Computed values

With r²SCAN, we obtain for orthorhombic Hg1 S3 Zn2 in Fdd2, orthorhombic a lattice constant a of 7.882 Å, a lattice constant b of 23.65 Å, a lattice constant c of 11.06 Å, a density of 5.509 g/cm³, a mean distance to the nearest neighbour of 2.368 Å and a shortest distance between two atoms of 2.319 Å.
With r²SCAN, we obtain for Ba2SrO3 in Fddd a lattice constant a of 7.670 Å, a lattice constant b of 10.83 Å and a lattice constant c of 22.97 Å.
Calculations on Co-site Ir (Ir_Co) in cubic Co1 Cu1 Ni1 Si1 in F-43m, cubic (on 1 of 8 sublattice sites) with GGA-PBEsol yield a lattice constant a of 5.556 Å, a mean distance from the doped site to its 8 nearest neighbours of 2.473 Å and a change in volume per atom of 1.593 %.
Calculations on Au substituting for Rh (site 1 of 4) in Rh8Pt3 in C2/m (1 in 24) with r²SCAN yield a lattice constant a of 8.602 Å, a lattice constant b of 3.846 Å, a lattice constant c of 9.820 Å, a mean distance from the doped site to its 12 nearest neighbours of 2.759 Å and a change in volume per atom of 0.791 %.
Calculations on Mn-site Hf (Hf_Mn) (next to 3 Al and 9 Mn) in γ2-Mn5Al8 (on 1 of 10 sublattice sites) with r²SCAN yield a lattice constant a of 13.02 Å, a lattice constant c of 7.836 Å, a mean distance from the doped site to its 12 nearest neighbours of 2.746 Å and a change in volume per atom of 2.984 %.
With r²SCAN, we obtain for Mo substituting for Ge in Fe2CoGe in F-43m (25% Mo) (remark: doubtful) a lattice constant a of 5.722 Å, a mean distance from the doped site to its 8 nearest neighbours of 2.479 Å and a change in volume per atom of 1.845 %.
Calculations on rhombohedral Al7 As5 Sb2 in R3m, rhombohedral with r²SCAN yield a lattice constant a of 4.115 Å and a lattice constant c of 70.71 Å.
With GGA-PBEsol, we obtain for Ge-site Ga (Ga_Ge) in orthorhombic ordered PtGe0.5Si0.5 in Pmma, orthorhombic (x_Ga = 25%) a lattice constant a of 4.877 Å, a lattice constant b of 4.879 Å, a lattice constant c of 5.020 Å, a mean distance from the doped site to its 6 nearest neighbours of 2.556 Å and a change in volume per atom of -0.673 %.
With HSE, we obtain for trigonal Ag1 Se2 Y1 in P-3m1, trigonal a lattice constant a of 4.070 Å, a lattice constant c of 6.741 Å, a density of 6.092 g/cm³, a mean distance to the nearest neighbour of 2.878 Å and a mean distance from Se to its 6 nearest neighbours of 2.892 Å. Experiment gives Ag1 Se2 Y1 (orthorhombic, AgErSe2 type, P212121) a density of 5.79 g/cm³ (X-ray density).
Calculations on MgAg4Al2 in R-3m with r²SCAN yield a lattice constant a of 4.512 Å, a lattice constant c of 21.04 Å, a density of 6.847 g/cm³, a mean distance to the nearest neighbour of 2.648 Å and a shortest distance between two atoms of 2.622 Å.
Calculations on O-site F (F_O) in rhombohedral ordered Ga0.5Al0.5O in R-3m, rhombohedral (on 1 of 14 sublattice sites) with r²SCAN yield a lattice constant a of 2.807 Å, a lattice constant c of 18.69 Å, a mean distance from the doped site to its 4 nearest neighbours of 2.095 Å and a change in volume per atom of 3.146 %.
Calculations on trigonal Ba1 Ga1 Ir1 O6 in P312, trigonal with r²SCAN yield a lattice constant a of 5.206 Å, a lattice constant c of 5.630 Å, a density of 6.223 g/cm³, a mean distance to the nearest neighbour of 1.993 Å and a shortest distance between two atoms of 1.894 Å.
With r²SCAN, we obtain for Se-site S (S_Se) in rhombohedral Ag1 Cu8 Se6 in R-3, rhombohedral (on 1 of 12 sublattice sites) (remark: doubtful: the cells may differ in a second way, such as a distortion that only some of them made, so their differences needn't come from the stated change) a lattice constant a of 6.774 Å, a lattice constant c of 20.78 Å, a mean distance from the doped site to its 6 nearest neighbours of 2.554 Å and a change in volume per atom of 0.055 %.
With r²SCAN, we obtain for Sn substituting for Ga in PdNiCuGa in I-4m2 (1 in 8) a lattice constant a of 3.856 Å, a lattice constant c of 6.876 Å, a mean distance from the doped site to its 12 nearest neighbours of 2.680 Å and a change in volume per atom of 1.641 %.
Calculations on rhombohedral O6 Sc2 Sn1 Sr1 in R3, rhombohedral with HSE yield a lattice constant a of 5.527 Å, a lattice constant c of 14.47 Å, a density of 5.103 g/cm³, a mean distance to the nearest neighbour of 2.105 Å and a mean distance from Sc to its 6 nearest neighbours of 2.138 Å.
With r²SCAN, we obtain for Hf-site Ti (Ti_Hf) (next to 9 Hf, 1 Pd and 4 Pt) in tetragonal Hf4 Pd1 Pt1 in P4/mmm, tetragonal (x_Ti = 6.25%) a lattice constant a of 3.276 Å, a lattice constant c of 10.66 Å, a mean distance from the doped site to its 14 nearest neighbours of 3.089 Å and a change in volume per atom of -1.081 %.
With r2SCAN+rVV10, we obtain for trigonal I6 Mg2 Mn1 in P-31m, trigonal a lattice constant a of 7.174 Å, a lattice constant c of 6.864 Å, a density of 4.695 g/cm³, a mean distance to the nearest neighbour of 2.908 Å and a mean distance from I to its 3 nearest neighbours of 2.914 Å.
Calculations on orthorhombic Al1 Nb2 Ru6 Ti3 in Pmm2, orthorhombic with r²SCAN yield a lattice constant a of 3.103 Å, a lattice constant b of 6.151 Å and a lattice constant c of 9.241 Å.
With GGA-PBEsol, we obtain for Sr-site Ir (Ir_Sr) in tetragonal perovskite SrHfO3 (on 1 of 6 sublattice sites) a lattice constant a of 5.669 Å, a lattice constant c of 8.253 Å and a change in volume per atom of -1.813 %.
With r²SCAN, we obtain for Ta5NbN3 in R3 a lattice constant a of 5.334 Å and a lattice constant c of 14.68 Å.
Calculations on Zn-site Mn (Mn_Zn) in orthorhombic ordered Cd0.75Zn0.25S0.75Se0.25 in Amm2, orthorhombic (on 1 of 4 sublattice sites) with r²SCAN yield a lattice constant a of 4.113 Å, a lattice constant b of 8.257 Å, a lattice constant c of 11.68 Å, a mean distance from the doped site to its 4 nearest neighbours of 2.475 Å and a change in volume per atom of 0.654 %.
Calculations on As-site Sn (Sn_As) (site 3 of 5) in rhombohedral Al2 As5 B2 In1 in R3m, rhombohedral (on 1 of 15 sublattice sites) with r²SCAN yield a lattice constant a of 3.821 Å, a lattice constant c of 48.75 Å, a mean distance from the doped site to its nearest neighbour of 2.220 Å and a change in volume per atom of 1.496 %.
With r²SCAN, we obtain for C-site Se (Se_C) in 211 MAX phase Nb2AlC (on 1 of 8 sublattice sites) a lattice constant a of 3.135 Å, a lattice constant c of 14.12 Å, a mean distance from the doped site to its 6 nearest neighbours of 2.420 Å and a change in volume per atom of 3.191 %.
With r²SCAN, we obtain for Zr-site Lu (Lu_Zr) in tetragonal S1 Zr1 in P4/nmm, tetragonal (on 1 of 16 sublattice sites) a lattice constant a of 3.613 Å, a lattice constant c of 5.538 Å, a mean distance from the doped site to its 6 nearest neighbours of 2.670 Å and a change in volume per atom of 0.476 %.
With r²SCAN, we obtain for B-site S (S_B) in AlB2-type ZrB2 in P6/mmm, hexagonal (on 1 of 16 sublattice sites) a lattice constant a of 3.197 Å, a lattice constant c of 3.580 Å, a mean distance from the doped site to its 3 nearest neighbours of 2.017 Å and a change in volume per atom of 2.652 %.
With r²SCAN, we obtain for tetragonal Mo5 Nb1 Ti2 in I4/mmm, tetragonal a lattice constant a of 6.334 Å and a lattice constant c of 6.324 Å.
Calculations on In2AlP3 in P3m1 with r²SCAN yield a lattice constant a of 4.073 Å and a lattice constant c of 19.98 Å.
Calculations on orthorhombic Hf1 N3 Zr5 in Cmmm, orthorhombic with r²SCAN yield a lattice constant a of 7.663 Å, a lattice constant b of 22.85 Å and a lattice constant c of 3.292 Å.
Calculations on Hf-site Bi (Bi_Hf) in orthorhombic Hf1 S4 Sn1 in Imma, orthorhombic (on 1 of 4 sublattice sites) with r²SCAN yield a lattice constant a of 7.421 Å, a lattice constant b of 7.347 Å, a lattice constant c of 10.59 Å, a mean distance from the doped site to its 6 nearest neighbours of 2.722 Å and a change in volume per atom of 2.421 %.
With r²SCAN, we obtain for Se-site As (As_Se) (site 4 of 8) in trigonal ordered Cd0.875Hg0.125Se in P3m1, trigonal (on 1 of 24 sublattice sites) a lattice constant a of 4.333 Å, a lattice constant c of 28.43 Å, a mean distance from the doped site to its 4 nearest neighbours of 2.578 Å and a change in volume per atom of -0.195 %.
Calculations on tetragonal Ba2 Pd4 Sn3 Sr1 in P-4m2, tetragonal with r²SCAN yield a lattice constant a of 4.804 Å and a lattice constant c of 11.24 Å.
Calculations on a (10-11) slab of Ir1 Pd2 Sn4 (approximately 11 Å thick, indexed in the unit cell of the ordered structure) with GGA-PBEsol yield a lattice constant a of 4.193 Å, a lattice constant b of 19.11 Å, a mean distance to the nearest neighbour of 2.662 Å and a height between the outermost atoms of 9.148 Å.